First-principles data

According to optB88-vdW//rev-vdW-DF2, the elementary step cyclo[C(CH2CH3)(O)CCHCHCH]* → cyclo[C(CH2CH3)(O)CCCHCH]* + H* on the Ru(10-15) surface (remark: the same calculation in rev-vdW-DF2 missed its lab check) has an activation barrier from the adsorbed reactant of 0.55 eV.
According to HSE06 on r2SCAN geometries, an O atom (bonded to 1 Ga and 2 Zn; 3.99 Å from the defect) at an O vacancy (charge 0; the missing O was bonded to 1 In and 3 Zn; nearest metals Zn at 1.5 Å, Zn at 1.7 Å, In at 1.9 Å, Zn at 2.5 Å and Zn at 3.6 Å) in amorphous In-Ga-Zn-O (In:Ga:Zn = 1:1:4) (remark: such values missed their lab check; a learned potential made the glass) has a quadrupole coupling C_Q of ¹⁷O of 5.53 MHz.
At the r2SCAN-D4//PBE0-D3(BJ) level, the gas-phase reaction CH2CCHCCH → CH2CCCCH + H shows a reaction enthalpy at 298 K of 310.9 kJ/mol.
According to rev-vdW-DF2//r2SCAN+rVV10, the reaction Hf* + 4 F* + 4 SiH4(g) → Hf vacancy + HfH4(g) + 4 SiH3F(g) at a top Hf atom (originally bonded to 5 F and 1 O) on amorphous HfO2 with 6.7 F per nm² (1.19 nm² cell) (remark: r2SCAN+rVV10 missed its lab check on which materials etch; one patch of a glass that a learned potential made; the surface is metastable, as it has a lower form) has an overall reaction energy per atom removed of 8.42 eV.
At the a collision-limit estimate on r2SCAN-D4//PBE0-D3(BJ) with Lindemann falloff level, the gas-phase reaction Zn(N(CH3)2)(C2H5) → Zn(N(CH3)2) + C2H5 (remark: not checked against measurements) shows a log10 of an upper bound on the rate constant in s⁻¹ (300 °C, in 100 Pa of N2) of -4.8.
At the ωB97X-D3(BJ) level, gaseous SiCl2(NHMe2)⁻ (doublet, in loosely held pieces, anion of: dichloro(dimethylamine)silicon) shows a Hirshfeld charge on the Si atom of -0.14 e, a least positive Hirshfeld charge on one Cl atom of -0.69 e, a most positive Hirshfeld charge on one Cl atom of -0.27 e, a Hirshfeld spin population on the Si atom of 0.80, a lowest Hirshfeld spin population on one Cl atom of 0.00 and a highest Hirshfeld spin population on one Cl atom of 0.09.
At the r2SCAN+rVV10//rev-vdW-DF2 level, the decomposition of MoNCl* to MoCl* + N* on the Mo/N-terminated (001) surface of β-Mo2N (remark: the same calculation in rev-vdW-DF2 missed its lab check; the surface itself rearranges) shows an activation barrier from the adsorbed reactant of 0.98 eV.
According to rev-vdW-DF2//r2SCAN+rVV10, the reaction SiMe3Cl → SiMe3* + Cl* (SiMe3Cl = chlorotrimethylsilane) on bare (110) face of tungsten (1.13 nm² cell) (remark: not checked against measurements) has a reaction energy (from the separated reactants to the adsorbed products, with the surface annealed) of -2.15 eV.
According to binary-encounter-Bethe (BEB) theory on Hartree-Fock orbitals with an ωB97M-V threshold, gaseous ClO2F (name: fluorodioxochlorine) (remark: not checked against measurements) has a peak total electron-impact ionization cross section of 5.69 Å² and an electron energy at the peak of the ionization cross section of 110 eV.
At the unimolecular rate theory on ωB97M(2)//PBE0-D3(BJ) level, gaseous CH2CHCHCO (10 Pa in 100 Pa of N2) (remark: the same calculation in ωB97M-V missed its lab check on main-group rates; faster routes may be missing; the fastest channel needs a change of spin, so may be far slower; a species has a lower, rearranged form) shows a log10 of an upper bound on the total one-step unimolecular decomposition rate in s⁻¹ (100 °C) of -20.3, a log10 of an upper bound on the total one-step unimolecular decomposition rate in s⁻¹ (200 °C) of -12.4, a log10 of an upper bound on the total one-step unimolecular decomposition rate in s⁻¹ (300 °C) of -7.4, a log10 of an upper bound on the total one-step unimolecular decomposition rate in s⁻¹ (400 °C) of -4.1 and a temperature at which an upper bound on the total one-step unimolecular decomposition rate reaches 0.01 s⁻¹ of 485 °C.
At the r²SCAN level, SnO2 (P42/mnm) with a substitutional bromine concentration of 1.7×10²¹ cm⁻³ (3.12% of the oxygen positions) (periodic array of neutral dopants, at the undoped r2SCAN lattice, site symmetry m, no spin-orbit coupling) (remark: not checked against measurements; another form is close in energy, and other methods may prefer it) shows a shift of the valence band edge on doping (aligned at the host's cores) of -0.025 eV, a spectral weight kept by the valence band edge of 82 %, a share of the valence band edge on Br of 5.9 %, a shift of the conduction band edge on doping (aligned at the host's cores) of -0.019 eV, a spectral weight kept by the conduction band edge of 96 % and a share of the conduction band edge on Br of 2.0 %.
According to HSE06 on r2SCAN geometries, an In atom (bonded to 5 O; to 6 O without the defect; 2.57 Å from the defect) at an O vacancy holding two H (charge +2; as one H on metal and a hydroxyl; the missing O was bonded to 1 In, 1 Ga and 2 Zn; nearest metals Ga at 1.9 Å, Zn at 2.1 Å, Zn at 2.5 Å, In at 2.6 Å and Ga at 3.5 Å) in a-InGaZnO4 model prepared by cooling at 3 K/ps (remark: such values missed their lab check, which had only other elements; a learned potential made the glass; includes a lasting rearrangement of the glass) has a quadrupole coupling C_Q of ¹¹⁵In of -467 MHz.
According to a collision-limit estimate on ωB97M-V//PBE0-D3(BJ), the gas-phase reaction NbI5 → NbI4 + I (remark: not checked against measurements; unsure, as CCSD(T) disagrees) has a log10 of an upper bound on the high-pressure rate constant in s⁻¹ (200 °C) of 6.7, a log10 of an upper bound on the high-pressure rate constant in s⁻¹ (300 °C) of 8.5 and a log10 of an upper bound on the high-pressure rate constant in s⁻¹ (400 °C) of 9.7.
According to harmonic transition-state theory on RPBE//rev-vdW-DF2, the reaction Ta((CH3)3CN)(N(CH3)2)3* → Ta(CH3C(CH2)(CH3)N)(N(CH3)2)3* + H* on Al-terminated Al3Ta(110) has a log10 of the backward rate constant in s⁻¹ (300 °C, per site at unit coverages) of 2.2 and a log10 of the reaction probability per collision from the gas (300 °C) of -25.6.
According to LDA on r2SCAN+rVV10 geometries, a free-standing (110) film of 6 cation layers cut from tetragonal (P42/nmc) ZrO2 (indexed on a 3.6 × 3.6 × 5.2 Å cell, with 4 H2O taken up on each face per 26 Å² cell) (remark: not checked against measurements; some molecules are loosely bound and turn easily; sensitive to the arrangement of H) has a magnitude of the difference between its faces' vacuum levels of 0.00 eV.
According to ωB97M-V/C-PCM//B3LYP-D4, the aqueous cleavage of the Si-N bond of Si(NH2)3-NHSi(OH)3 (a cluster model of silicon nitride) by OH⁻ (3 further explicit waters, etchant at 1 mol/L, an alternative to the lowest path found, associative path) (remark: this method missed its lab check; ωB97M-V's Si-N barriers are far below those from measured etch rates) has a Gibbs energy barrier at 25 °C (largest rise from the reactants or any minimum reached first) of 51.7 kJ/mol.
According to r²SCAN, F at the coherent interface of Ir(111) with Ru(0001) (one solute atom per 0.77 nm², matched at 1:1 surface cells, rotated by 0°, Ru strained by 0.5% and 0.5%) (remark: not checked against measurements; an idealized interface, with no sites tried inside the Ru) has a segregation energy from a substitutional site in bulk Ir (negative if bound) (most stable site) of -0.43 eV.
According to RPBE//rev-vdW-DF2, O/Al3Ti(110) adlayer system with atomic O on the Al termination (1.4 nm² cell) (remark: not checked against measurements; lies above a mixture of thinner and denser layers in rev-vdW-DF2) has a mean formation energy per adsorbate (2.1 per nm², against O2(g)) of -3.78 eV, a mean formation energy per adsorbate (4.3 per nm², against O2(g)) of -3.70 eV and a mean formation energy per adsorbate (6.4 per nm², against O2(g)) of -3.68 eV.
According to RPBE, a substitutional Re dopant (ReMo) in Mo (molybdenum) (remark: the same calculation in PBEsol missed its lab check) has a relaxation volume of -0.9 Å³, a slope of the formation energy with tensile biaxial strain in the (110) plane of 16 meV/% and a slope of the formation energy with tensile strain under uniaxial stress along [100] of 7 meV/%.
According to r2SCAN on PBEsol geometries, boron atoms randomly occupying carbon lattice sites in WC (tungsten carbide) [P-6m2] (11.8 per 100 lattice sites, or 24% of the C sites) has a rough share of the projected density of states at the Fermi level (on W) of 81 %, a rough share of the projected density of states at the Fermi level (on C) of 11 % and a rough share of the projected density of states at the Fermi level (on B) of 8 %.
According to PBE0-D3(BJ), gaseous LaEt3 has a dipole moment of 1.23 D, a HOMO energy of -5.54 eV, a calculated HOMO-LUMO gap of 4.75 eV, a zero-point energy of 487.4 kJ/mol, a standard entropy at 298 K of 466 J/(mol K) and a harmonic wavenumber of the strongest infrared band of 2609 cm-1.
At the HSE06 level, a Mg interstitial defect (Mg_{i}) in A-type lanthanum oxide (with the pure elements as reservoirs) (remark: a lower state may be missing; not checked against measurements) shows a formation energy with Fermi level in mid gap of 0.51 eV, a most stable charge with Fermi level in mid gap of 2 e and a formation energy with Fermi level at valence band top (charge +2) of -4.76 eV.
According to transition-state theory on rev-vdW-DF2//r2SCAN+rVV10, (cyclopentadienyl)trimethoxohafnium adsorbed on a full inhibitor layer of acetic acid (bound by AcOH + NH2* → C2H3O2* + NH3; 4.3 per nm²), less one molecule per cell, on amorphous Si3N4 with 4.3 NH2 and 4.3 NH per nm² (1.16 nm² cell) (remark: not checked against measurements; one patch of a glass that a learned potential made; the slab has a lower form; with estimated vibrations) has a Arrhenius activation energy of molecular desorption (250 °C) of 0.74 eV, a log10 of the rate constant of molecular desorption in s⁻¹ (150 °C) of 9.5, a log10 of the rate constant of molecular desorption in s⁻¹ (250 °C) of 11.2 and a log10 of the rate constant of molecular desorption in s⁻¹ (350 °C) of 12.3.
According to scalar-relativistic r2SCAN, a neutral Ga atom interacting with a neutral Hg atom in vacuum (lowest electronic state found) has a highest occupied orbital energy (0.8 Å apart) of -5.15 eV, a highest occupied orbital energy (0.9 Å apart) of -5.34 eV, a highest occupied orbital energy (1 Å apart) of -4.84 eV, a highest occupied orbital energy (1.1 Å apart) of -5.35 eV, a highest occupied orbital energy (1.2 Å apart) of -5.08 eV and a highest occupied orbital energy (1.3 Å apart) of -4.74 eV.